Simulation summary

## Cd3InAlO6 (R3m), neutral oxygen vacancy (site 6 of 6), 33-atom cell, μi = μi(pure element)
r²SCAN+D3(BJ) results
remark: doubtful: it includes the strain energy of another functional's geometry
energy of formation: 3.86 eV

## YSc3In2N6 (P-3m1), neutral hydrogen interstitial, 36-atom cell, μi = μi(pure element)
vdW-DF3-opt2 results
remark: doubtful: it includes the strain energy of another functional's geometry
energy of formation: 1.23 eV

## HfAuAg (I4mm), neutral silver vacancy, 27-atom cell, μi = μi(pure element)
BEEF-vdW results
energy of formation: 0.98 eV

## YAg7Al5 (C2), neutral aluminum-on-silver antisite (next to 5 Ag, 5 Al and 2 Y), 26-atom cell, μi = μi(pure element)
MACE-MPA-0 (machine-learned potential) results
energy of formation: 0.19 eV